Calculated properties

[r2SCAN+rVV10] W(110) clean surface, reaction F* + SiMe3* → SiMe3F (ligand's removal by a reducing agent's fragment; following SiMe3F → SiMe3* + F*; the grafted Si is bonded to three W of the surface), surface supercell of 1.13 nm²: q_Bader of the reacting Si atom at the TS = 1.87 e, q_Bader of the reacting F atom at the TS = -0.76 e